Calculated properties

When the (11-20) surface of MgPb4S2Se3 (space group R3m) (4.2 Å film) is calculated with vdW-DF2 (remark: doubtful: the cells may differ in a second way, such as a distortion that only some of them made, so their differences needn't come from the stated change), the EA is 3.17 eV.

We ran HSE06+D3 on a sheet of Sb₆Se₂Te₇ (space group No. 8) (1L) and found that its calculated lowest direct band-gap energy E_dir is 1.216 eV.

We ran DFT-r2SCAN on Y₄Po₃Te (space group No. 221) and found that its calculated bandgap is 0.00 eV.

We ran rVV10 on a neutral vacancy on the selenium sublattice (site 1 of 5) in Sb₂SnSe₅ (space group No. 1) (pure-element reservoirs, 32-atom supercell) and found that its E_f is 1.06 eV.

When the (110) surface plane of Sr₂Zr₃O₈ (space group No. 12) (11.2 Å thick) is calculated with DFT (LDA), the EA is 1.75 eV.

When the (110) surface of SrN (space group C2/m) (9.0 Å film) is calculated with WC, the DOS near EF (about ±0.2 eV) is 0.781 states/eV per atom.

When FeCo₃Ni₈ (space group No. 162) is calculated with PET-OMat-S (machine-learned potential), the bulk modulus K is 183 GPa.

We ran DFT-PBEsol on a neutral vacancy on the germanium sublattice (4-fold site) in La₂Rh₄Ge₃Si (space group No. 115) (pure-element reservoirs, 40-atom supercell) and found that its E_f is 1.61 eV.

We ran DFT-r2SCAN on a neutral Y-on-Sc antisite (site 1 of 3) in Y2Sc3AlN6 (space group Pm) (24-atom cell) and found that its avg. 1NN radial relaxation around the defect (+ outward, − inward) is 0.067 angstrom and its displacement d_max of the most displaced host atom is 0.090 angstrom.

We ran r2SCAN+rVV10 on a neutral Mg-on-Ga antisite (site 1 of 2) in MgZrGa6 (space group P4/mmm) (32-atom cell, from the pure elements) and found that its E_f is 0.01 eV.

When AgCu₂Al₄ (space group No. 166) is calculated with PET-OMAD-S (machine-learned potential), the elastic tensor component C44 is 28.46 GPa, the Hill-averaged Poisson ratio is 0.342, the longitudinal wave velocity of the polycrystalline aggregate is 4.976 km/s, the polycrystalline transverse sound velocity is 2.438 km/s and the Debye temperature ΘD from the average sound velocity is 332.5 K.

When the (101̄0) surface plane of BaTlSb (space group No. 186) (12.6 Å thick) is calculated with vdW-DF3-opt2, the valence band maximum below the vacuum level is 3.48 eV.

When Pt₄PdCu₇ (space group No. 164) is calculated with MS-PBEl, the DOS near EF (about ±0.4 eV) is 0.435 states/eV per atom.

We ran DFT-r2SCAN on ordered AlSb₀.₅P₀.₅ (space group No. 115) and found that its polycrystalline transverse sound velocity is 3.412 km/s and its Debye temperature ΘD from the average sound velocity is 387.8 K.

We ran DFT-PBEsol on Al₂S₂Te (space group No. 109) and found that its hole effective mass (harmonic mean over directions) is 1.722 m_0, its arithmetic mean of the Voigt and Reuss shear moduli is 20.12 GPa, its Hill-averaged Young's modulus is 48.67 GPa, its elastic tensor component C11 is 60.48 GPa, its elastic tensor component C12 is 9.21 GPa and its elastic tensor component C13 is 14.97 GPa.

When a neutral vacancy on the palladium sublattice (site 1 of 3) in Pd₅Te (space group No. 65) (supercell of 36 atoms) is calculated with DFT-r2SCAN, the DOS near EF (about ±0.4 eV) is 0.710 states/eV per atom.

We ran DFT-r2SCAN on the (110) surface plane of V₃W₅ (space group No. 123) (6.5 Å thick) and found that its average nearest-neighbor distance is 2.630 angstrom, its vertical distance between the film's topmost and bottommost nuclei is 4.327 angstrom and its shortest interatomic contact is 2.600 angstrom.

When the (110) surface plane of Sc₂HfGa (space group No. 123) (9.0 Å thick) is calculated with DFT-r2SCAN, the DOS near EF (about ±0.2 eV) is 1.096 states/eV per atom.

We ran DFT-PBEsol on SrCa2Zn2Ga2 (space group R-3m) and found that its bulk modulus K is 35 GPa.

We ran DFT-HSE06 on the (111) surface of Nb2Ru6B (space group Fm-3m) (4.5 Å film) and found that its WF is 4.89 eV.

We ran DFT-r2SCAN on a neutral vacancy on the cobalt sublattice (site 2 of 4) in ordered Ta₀.₂₅Nb₀.₇₅Co₂ (space group No. 156) (supercell of 36 atoms) and found that its avg. 1NN radial relaxation around the defect (+ outward, − inward) is -0.069 angstrom and its displacement d_max of the most displaced host atom is 0.085 angstrom.

We ran r2SCAN+D3(BJ) on Ga2TeS4 (space group C2/m) and found that its enthalpy of formation is -0.60 eV per atom.

When the (001) surface plane of orthorhombic dysprosium orthoaluminate (10.3 Å thick) is calculated with SevenNet-0 (machine-learned potential), the surface formation energy is 1.44 J m-2.

When the (110) surface plane of SrAgBi (space group No. 216) (12.5 Å thick) is calculated with DFT-r2SCAN, the valence band maximum below the vacuum level is 3.65 eV.